formula & space group & theory & remark & magnetization M [Bohr magnetons per atom] \\
\hline
Bi3 Sc4 Se1 & Cmmm & r²SCAN+rVV10 & - & 0.0 \\
Al1 Li1 Sr3 & Cmcm & r²SCAN+rVV10 & - & 0.0 \\
As1 Pd3 Sn2 & Cmc21 & DFT (r2SCAN) & - & 0.0 \\
Sb3 Y4 & I-43d & r²SCAN+rVV10 & - & 0.4 \\
SrPd2Al & Pmmn & DFT (r2SCAN) & - & 0.0 \\
Hf1 Na1 O6 Sb1 Sr1 & F-43m & DFT (r2SCAN) & - & 0.0 \\
CsAuF4 & Immm & PBE0 & - & 0.0 \\
Au2 La3 N1 & Cmcm & DFT (PBEsol) & - & 0.0 \\
Ga3SiCN3 & Pm & DFT (r2SCAN) & - & 0.0 \\
Ag3SnTe4 & I-42m & r²SCAN+rVV10 & - & 0.0 \\
Hg2 S3 Zn1 & Cmc21 & r²SCAN+rVV10 & - & 0.0 \\
C3 Li2 Nb5 & R-3m & r²SCAN+rVV10 & - & 0.0 \\
Pd7 Te1 & Fm-3m & r²SCAN+rVV10 & - & 0.0 \\
O6 Rb2 Te1 Ti1 & R3 & r²SCAN+rVV10 & - & 0.0 \\
Mg2 Sb3 Sr2 & C2/m & r²SCAN+rVV10 & - & 0.0 \\
KSeH & R3m & HSE06+D3 & - & 0.0 \\
MgAu4In & Cmmm & DFT (r2SCAN) & - & 0.0 \\
clinopyroxene CaCoGe2O6 & - & r²SCAN+U & - & 0.0 \\
C3 O1 Zr4 & Cmmm & DFT (r2SCAN) & - & 0.0 \\
Na5 O6 Re1 & C2/m & DFT (r2SCAN) & - & 0.0 \\
GaNbO4 & I41md & r²SCAN+U & - & 0.0 \\
Pd4 Pr1 Sb2 & P42/mnm & DFT (r2SCAN) & 4f moments left out & 0.0 \\
Cs2 Se3 Sn1 & C2/m & DFT (r2SCAN) & - & 0.0 \\
La3AlTe6 & Cmc21 & HSE06+D3 & - & 0.0 \\